Computed values

Task: estimate the ωB97M-V//r²SCAN+rVV10 result for the reaction CF3COOH → O2CCF3* + H* (opening one of the surface's Si-O bonds) on amorphous SiO2 with 4.1 OH per 100 Å² of surface (1.45 nm² periodic slab model) (remark: r2SCAN+rVV10 missed its lab check on barriers; a lower path may exist; one patch of a glass that a learned potential made; the slab has a lower form).
Answer: activation barrier (from the adsorbed state) 1.53 eV and transition-state energy (relative to the separated reactants) 0.55 eV

Q: What does RPBE//r²SCAN+rVV10 give for the reaction C2H4(g) → C2H4* (addition to dangling bonds; one C atom bonds to each site) at the two atoms of one dimer (bare Si and bare Si) on otherwise Cl-terminated Si(001)-(2×1) (computational cell spanning 2.36 nm^2) (remark: r2SCAN+rVV10 missed its lab check on barriers)?
A: The activation barrier (from the adsorbed state) is 0.00 eV, the transition-state energy (relative to the separated reactants) is -0.23 eV and the reverse barrier is 1.57 eV.

Q: What does HSE06-D3(BJ)//r²SCAN+rVV10 with a ωB97M-V cluster correction give for the etch step (*Ge)(*GeH)(*Si)SiF + HF(g) → (*GeH)(*Si)SiF2 + *GeH (HF breaking the Si-Ge back bond) on Si0.5Ge0.5(100)(2×1) with two H per dimer (one on each atom) (scission of the 2.39 Å bond at the Si center initially coordinated by one F (1.61 Å), one Si (2.36 Å) and two Ge (2.39, 2.46 Å), 1.22 nm² cell) (remark: r2SCAN+rVV10 missed its lab check on barriers; one random arrangement of the alloy)?
A: The activation barrier (from the adsorbed state) is 1.65 eV, the transition-state energy (relative to the separated reactants) is 1.31 eV and the reverse barrier is 1.99 eV.

Q: What does ωB97M-V//r²SCAN+rVV10 give for the reaction O-H* + Hf(NMe2)4 → O-Hf(NMe2)3* + HNMe2 (Hf(NMe2)4 = tetrakis(dimethylamido)hafnium) on hydroxylated monoclinic HfO2(-111), with 2.3 terminal OH and 2.3 bridging OH per nm² (1.31 nm² cell) (remark: r2SCAN+rVV10 missed its lab check on barriers)?
A: The activation barrier (from the adsorbed state) is 0.30 eV and the transition-state energy (relative to the separated reactants) is -3.04 eV.

Task: estimate the optB88-vdW//r²SCAN+rVV10 result for the reaction N-H* + Ru(C6H6)(chd) → N-Ru(chd)(C6H6·H)* (Ru(C6H6)(chd) = (benzene)(1,3-cyclohexadiene)ruthenium) on a-Si3N4 surface bearing 4.3 NH2 groups and 4.3 NH groups per nm² (1.16 nm² periodic slab model) (remark: r2SCAN+rVV10 missed its lab check on barriers; a lower path may exist; its edge-sharing tetrahedra may be unusually reactive; one patch of a glass that a learned potential made; the slab has a lower form).
Answer: activation barrier (from the adsorbed state) 1.83 eV and transition-state energy (relative to the separated reactants) 0.79 eV

Q: What does RPBE//r²SCAN+rVV10 give for the reaction H* + H* → H2(g) (recombinative desorption) at neighbouring atoms of two dimers in one row (Ge-H and Ge-H) on H-covered Ge0.875Sn0.125(001)-2×1, strained to the lattice of Ge (−1.9%) (2.56 nm² cell) (remark: r2SCAN+rVV10 missed its lab check on barriers; one random arrangement of the alloy)?
A: The activation barrier is 1.13 eV and the reverse barrier (from the adsorbed products) is 0.23 eV.

Task: estimate the rev-vdW-DF2//r²SCAN+rVV10 result for the reaction H(g) + Cl* → HCl(g) (abstraction by a radical) at a surface Si atom on Si(001)-(2×1):Cl with a single C atom directly beneath the reaction site (2.36 nm² simulation cell) (remark: r2SCAN+rVV10 missed its lab check on barriers).
Answer: activation barrier (from the adsorbed state) 0.16 eV, transition-state energy (relative to the separated reactants) 0.10 eV, reverse barrier (from the adsorbed products) 0.84 eV and overall barrier (largest rise from any state to a later one, desorption included) 0.24 eV

Task: estimate the rev-vdW-DF2//r²SCAN+rVV10 result for the reaction SiMe2(NMe2)2 → SiMe2(NMe2)* + NMe2* (dissociative adsorption) on adsorbate-free TiN(100) (1.16 nm² simulation cell) (remark: r2SCAN+rVV10 missed its lab check on barriers; crowded by its periodic images; its electronic state is in doubt).
Answer: activation barrier (from the adsorbed state) 0.45 eV and overall barrier (largest rise from any state to a later one) 0.45 eV

Q: What does ωB97M-V//r²SCAN+rVV10 with a CCSD(T) cluster correction give for the reaction SiH2CH3* → SiH* + CH4(g) (elimination from an adsorbed fragment; the group's CH3 leaves with one of its own H atoms) at two bonded surface atoms (Ge-SiH2CH3 and Ge-H) on otherwise H-passivated Ge(110) surface (1.36 nm² simulation cell) (remark: not checked against measurements)?
A: The activation barrier (from the start of the path) is 2.92 eV and the reverse barrier (from the adsorbed products) is 1.01 eV.